First-principles data

At the r2SCAN+rVV10 level, the reaction Si-H* + MoCl5 → Si-Cl* + MoHCl4 on SiC (4H polytype, (0001) surface, one H bound to each top Si) (surface cell area 0.98 nm²) (remark: on the hexagonally stacked one of this polytype's two terraces) shows a product-state length of the newly formed Si–Cl bond of 2.07 Å.